First-principles data

hydroxylated (-111) face of monoclinic-phase HfO2 bearing 2.3 terminal and 2.3 bridging OH groups per square nanometer, Ga atom (in GaHO; bonded to O, and to 3 O of the surface) of the adsorbed product of the step O-H* + O-Ga(OH)2* → (O)2Ga(OH)* + H2O (earlier: GaMe3 binds at O-H and loses Me as CH4, then H2O replaces the grafted group's Me with OH, releasing CH4 (twice)), at a coverage of 0.76/nm² by HSE06 ΔSCF on r2SCAN+rVV10 geometries (remark: its lab check passed, but had no case like this; its calibration, in a metal, may not carry over; the product may have lower forms) => Ga 2p3/2 core ionization energy (relative to the vacuum level of the surface with no adsorbate, calibrated using one experimental peak) 1123.07 eV
clean In0.5Ga0.5As(110), surface Ga atom (bonded to 3 As, and to O of the adsorbate; 0.6 Å below the adsorbate-free surface's top heavy atom) beside intact adsorbed HCOOH, at a coverage of 0.69/nm² by PBEsol ΔSCF on r2SCAN+rVV10 geometries (remark: its lab check passed, but had no case like this; the alloy is an ordered stand-in; its calibration, in a metal, may not carry over) => Ga 2p3/2 core ionization energy (relative to the vacuum level of the surface with no adsorbate, calibrated using one experimental peak) 1121.77 eV
bare β-Ga2O3(010), surface Ga atom (bonded to 3 O, and to O of the adsorbate; 0.1 Å below the adsorbate-free surface's top heavy atom; Ga-O 1.81 to 1.87 Å, Ga-adsorbate O 1.89 Å) beside reacted HCOOH (split into CHO2 (on Ga) and H (on O)), coverage 0.73 per nm² by HSE06 ΔSCF on r2SCAN+rVV10 geometries (remark: its lab check passed, but had no case like this; the surface is metastable, as it has a lower form; its calibration, in a metal, may not carry over; other products may be lower) => Ga 2p3/2 core ionization energy (relative to the vacuum level of the surface with no adsorbate, calibrated using one experimental peak) 1124.05 eV
clean Rh(111) surface, Ga atom (bonded to 3 Cl, and to Rh of the surface) of intact adsorbed GaCl3, at a coverage of 1.01/nm² by PBEsol ΔSCF on r2SCAN+rVV10 geometries (remark: its lab check passed, but had no case like this; its calibration, in a metal, may not carry over; at best metastable, as a reacted form is lower) => Ga 2p3/2 binding energy (referenced to the Fermi level, calibrated to one measured line) 1116.64 eV
clean GaN(10-10), surface Ga atom (bonded to 3 N, and to F of the adsorbate; 0.1 Å below the adsorbate-free surface's top heavy atom) beside intact adsorbed MoF6, at a coverage of 1.01/nm² by HSE06 ΔSCF on r2SCAN+rVV10 geometries (remark: its lab check passed, but had no case like this; its calibration, in a metal, may not carry over) => Ga 2p3/2 core ionization energy (relative to the vacuum level of the surface with no adsorbate, calibrated using one experimental peak) 1122.05 eV
bare GaAs(110), surface Ga atom (bonded to 3 As, and to Si of the adsorbate; 0.2 Å below the adsorbate-free surface's top heavy atom) beside the adsorbed product of the step Si2Cl6 → SiCl3* + SiCl3* (SiCl3 = trichlorosilyl), coverage 0.74 per nm² by HSE06 ΔSCF on r2SCAN+rVV10 geometries (remark: its lab check passed, but had no case like this; its calibration, in a metal, may not carry over; the product may have lower forms) => Ga 2p3/2 core ionization energy (relative to the vacuum level of the surface with no adsorbate, calibrated using one experimental peak) 1121.89 eV
surface-hydroxylated bixbyite-structured In2O3(111) bearing 3.4 bridge-bonded OH per nm², Ga atom (in CH4GaO; bonded to O and C, and to 2 O of the surface) of the adsorbed product of the step O-GaMe2* + H2O → O-GaMe(OH)* + CH4 (earlier: GaMe3 binds at O-H and loses Me as CH4), at a coverage of 0.56/nm² by PBEsol ΔSCF on r2SCAN+rVV10 geometries (remark: its lab check passed, but had no case like this; its calibration, in a metal, may not carry over; the product may have lower forms) => Ga 2p3/2 core ionization energy (relative to the vacuum level of the surface with no adsorbate, calibrated using one experimental peak) 1121.47 eV